Formula & System & Functional & Remark & Result \\
\hline
bare TiN(100) & reaction [C2H5O]* + Mo(cht)(CO)3 → [C2H5O]Mo(cht)(CO)2* + CO (Mo(cht)(CO)3 = tricarbonyl(cycloheptatriene)molybdenum) at a full inhibitor layer of ethanol (bound by EtOH → C2H5O* + ½ H2; 6.7 per nm²), 1.78 nm² cell, gas at 10 Pa & transition-state theory on optB88-vdW//r2SCAN+rVV10 & not checked against measurements; from a constrained structure, not a true saddle; its electronic state is in doubt; the final products' energy is unknown; with estimated vibrations & log10 of the net rate per site in s⁻¹ at 150 °C, for this reaction in the absence of competing ones -54.1; log10 of the net rate per site in s⁻¹ at 250 °C, for this reaction in the absence of competing ones -44.4; log10 of the net rate per site in s⁻¹ at 350 °C, for this reaction in the absence of competing ones -37.8 \\
amorphous SiO2 with 4.1 OH per nm² & reaction Mo(PhEt)2 → Mo(PhEt)* + PhEt (Mo(PhEt)2 = bis(ethylbenzene)molybdenum), 1.45 nm² cell, gas at 10 Pa & transition-state theory on r2SCAN+rVV10 & this method missed its lab check on sticking probabilities; a lower path may exist; from a constrained structure, not a true saddle; one patch of a glass that a learned potential made; the slab has a lower form; with estimated vibrations & log10 of the net rate per site in s⁻¹ at 150 °C, for this reaction in the absence of competing ones -16.2 \\
bare (111) face of copper & reaction [C6H4N3]* + Ru(tmm)(CO)3 → [C6H4N3]Ru(tmm)(CO)2* + CO (Ru(tmm)(CO)3 = tricarbonyl(trimethylenemethane)ruthenium) at a full inhibitor layer of benzotriazole (bound by benzotriazole → C6H4N3* + ½ H2; 4.7 per nm²), less one molecule per cell,, 1.48 nm² cell, gas at 10 Pa & transition-state theory on optB88-vdW//r2SCAN+rVV10 & not checked against measurements; with estimated vibrations & log10 of the net rate per site in s⁻¹ at 150 °C, for this reaction in the absence of competing ones -20.9; log10 of the net rate per site in s⁻¹ at 250 °C, for this reaction in the absence of competing ones -17.1; log10 of the net rate per site in s⁻¹ at 350 °C, for this reaction in the absence of competing ones -14.5 \\
bare Ru(0001) & reaction Ru(tmm)(CO)3 → Ru(tmm)(CO)2* + CO* (Ru(tmm)(CO)3 = tricarbonyl(trimethylenemethane)ruthenium) at a full inhibitor layer of (3-aminopropyl)triethoxysilane (bound by APTES → SiC9H22NO3* + ½ H2; 1.3 per nm²), 1.57 nm² cell, gas at 10 Pa & transition-state theory on rev-vdW-DF2//r2SCAN+rVV10 & not checked against measurements; from a constrained structure, not a true saddle; the inhibitors move aside, over an unknown barrier; the rate leaves out the wait in a deeper state, so may be far too fast; the top may be a constrained point on the way into the layer; with estimated vibrations & log10 of the net rate per site in s⁻¹ at 150 °C, for this reaction in the absence of competing ones -2.9; log10 of the net rate per site in s⁻¹ at 250 °C, for this reaction in the absence of competing ones -2.6; log10 of the net rate per site in s⁻¹ at 350 °C, for this reaction in the absence of competing ones -2.4 \\
amorphous HfO$_2$ surface bearing 6.7 OH groups per nm² & reaction [C6H6N]* + Hf(OiPr)4 → OiPr* + [C6H6N]Hf(OiPr)3 (Hf(OiPr)4 = tetraisopropoxohafnium) at a full inhibitor layer of aniline (bound by aniline + OH* → C6H6N* + H2O; 4.2 per nm²), 1.19 nm² cell, gas at 10 Pa & transition-state theory on r2SCAN+rVV10 & not checked against measurements; crowded by its periodic images; from a constrained structure, not a true saddle; one patch of a glass that a learned potential made; the separated products may be too high; with estimated vibrations & log10 of the net rate per site in s⁻¹ at 150 °C, for this reaction in the absence of competing ones -12.3; log10 of the net rate per site in s⁻¹ at 250 °C, for this reaction in the absence of competing ones -10.9; log10 of the net rate per site in s⁻¹ at 350 °C, for this reaction in the absence of competing ones -10.0 \\
bare (110) face of tungsten & reaction [C3H5O]* + Hf(NMe2)4 → NMe2* + [C3H5O]Hf(NMe2)3 (Hf(NMe2)4 = tetrakis(dimethylamido)hafnium) at a full inhibitor layer of acetone (bound by acetone → C3H5O* + ½ H2; 4.7 per nm²), 1.48 nm² cell, gas at 10 Pa & transition-state theory on r2SCAN+rVV10 & not checked against measurements; with estimated vibrations & log10 of the net rate per site in s⁻¹ at 150 °C, for this reaction in the absence of competing ones -18.7; log10 of the net rate per site in s⁻¹ at 250 °C, for this reaction in the absence of competing ones -16.4; log10 of the net rate per site in s⁻¹ at 350 °C, for this reaction in the absence of competing ones -14.8 \\
amorphous Al2O3 with 7.2 OH per nm² & reaction [C5H7O2]* + MoO2Cl2 → Cl* + [C5H7O2]MoO2Cl* at a full inhibitor layer of acetylacetone (enol) (bound by Hacac + OH* → C5H7O2* + H2O; 3.6 per nm²), less one molecule per cell,, 1.11 nm² cell, gas at 10 Pa & transition-state theory on r2SCAN+rVV10 & not checked against measurements; a surface atom is drawn up, over an unknown barrier; from a constrained structure, not a true saddle; one patch of a glass that a learned potential made; the product can fall back, so it assumes a further step that takes 1 s; the slab has a lower form; the top may be a constrained point on the way into the layer; with estimated vibrations & log10 of the net rate per site in s⁻¹ at 550 °C, for this reaction in the absence of competing ones -12.3 \\